First-principles data

compound & symmetry & theory & result \\
\hline
K$_7$O$_2$ICl$_2$ & I4/mmm & HSE06 & theoretical least direct gap 2.13 eV; theoretical band gap with spin-orbit coupling 2.12 eV; theoretical least direct gap with spin-orbit coupling 2.12 eV \\
Hf$_2$Zr$_3$Al & Pmc2$_1$ & r2SCAN & unscreened plasma energy of free electrons 2.30 eV; least unscreened plasma energy over polarisations 2.06 eV; lowest plasmon 16.31 eV; plasmonic quality −ε1/ε2 at 633 nm 0.02; sunlight absorbed by an opaque piece 39 %; daylight through a 10 nm film 17 % \\
K$_7$O$_2$Br$_3$ & I4/mmm & r2SCAN+rVV10 & theoretical band gap 1.30 eV \\
RbAg$_3$Se$_2$ & C2/m & r2SCAN & mean Bader charge (Rb) 0.81 e; mean Bader charge (Ag) 0.24 e; mean Bader charge (Se) -0.76 e \\
LaIrC$_2$ & Amm2 & r2SCAN & reflectance (450 nm) 40 %; reflectance (550 nm) 43 %; reflectance (633 nm) 47 %; reflectance (650 nm) 47 % \\
MnRuIrGa & F$\bar{4}$3m & r2SCAN & bulk modulus 232 GPa \\
SmTbGeCl2 & P3m1 & r2SCAN+rVV10 & volume 26.8 Å³/atom \\
LaY$_2$Pd & Pnma & r2SCAN & nearest neighbours (La–Pd) 2.86 Å; nearest neighbours (Y–Pd) 2.88 Å \\
Cu$_8$Al & I4/mmm & r2SCAN & absorption of a small sphere in water (400 to 700 nm) 30 μm²/μm³; absorption of a small sphere in water (700 to 1350 nm) 0.93 μm²/μm³ \\
Ti$_5$CrRh$_4$ & P4/mmm & r2SCAN & elastic constant (C11) 203 GPa; elastic constant (C12) 205 GPa; elastic constant (C13) 145 GPa; elastic constant (C33) 295 GPa; elastic constant (C44) 63.1 GPa; elastic constant (C66) 72.7 GPa \\
BaMoAsO6 & P312 & r2SCAN+U shifted to the HSE06 gap & refractive index at 589 nm (across c) 2.20; refractive index at 589 nm (along c) 2.03 \\
Rb$_2$AgScI$_6$ & Fm$\bar{3}$m & r2SCAN+rVV10 shifted to the HSE06 gap & onset of direct absorption at 10 per μm 3.25 eV; direct absorption at 589 nm 0.00 per μm; efficiency of an ideal solar cell 0.5 μm thick by direct absorption 2.9 % \\
Rb2NaPuO4 & P2/m & r2SCAN & theoretical least direct gap 1.30 eV; theoretical band gap with spin-orbit coupling 1.20 eV \\
SbS$_2$ & C2/m & GW (G0W0@r2SCAN) & theoretical least direct gap 2.13 eV; quasiparticle weight at valence top 0.76; quasiparticle weight at conduction bottom 0.78; theoretical band gap with spin-orbit coupling 1.70 eV; theoretical least direct gap with spin-orbit coupling 2.07 eV \\
LaPt2Ga & P63/mmc & r2SCAN & absorption of a small sphere in water (400 to 700 nm) 19 μm²/μm³; absorption of a small sphere in water (700 to 1350 nm) 6.7 μm²/μm³ \\
SrRhSb$_2$ & Cmcm & r2SCAN+rVV10 & permittivity at 633 nm (ε1) -0.66; permittivity at 633 nm (ε2) 15 \\
MgNb$_2$Pd$_9$ & P4/mmm & r2SCAN & permittivity at 633 nm (ε1) 5.7; permittivity at 633 nm (ε2) 42 \\
Zr$_4$Co$_2$In$_4$Ga & P2/m & r2SCAN & magnetic moment 0.00 μB/atom \\
Sc$_2$Ni$_5$B$_4$ & C2 & r2SCAN & resistivity times mean free path along worst axis 29.6 ×10⁻¹⁶ Ω m² \\
Ba2SnTe4 & P21/m & r2SCAN+rVV10 & energy above hull 37 meV/atom; cohesive energy 3.84 eV/atom; density 5.43 g/cm³; formation energy with spin-orbit coupling -1.275 eV/atom \\
W3MoCr4 & P4/mmm & r2SCAN & states at the Fermi level 0.47 per eV per atom \\
La$_2$Ga$_2$Te & R$\bar{3}$m & r2SCAN+rVV10 & bulk modulus 64 GPa \\
La$_3$Ir$_2$Cu$_2$Ge$_4$ & Immm & r2SCAN & plasma frequency 3.21 eV; rms Fermi velocity 3.82 ×10⁵ m/s; resistivity times mean free path 19.5 ×10⁻¹⁶ Ω m²; lowest plasma frequency 2.99 eV; highest plasma frequency 3.54 eV; resistivity times mean free path along best axis 18.8 ×10⁻¹⁶ Ω m² \\
SrPdZnSb$_2$ & P4/nmm & r2SCAN & electrons per atom (filled shells, Pd 4d) 9.5; band centre from the Fermi level (filled shells, Pd 4d) -3.42 eV; electrons per atom (filled shells, Zn 3d) 10; band centre from the Fermi level (filled shells, Zn 3d) -7.98 eV; electrons per atom (filled shells, Sb 5s) 1.7; band centre from the Fermi level (filled shells, Sb 5s) -9.90 eV \\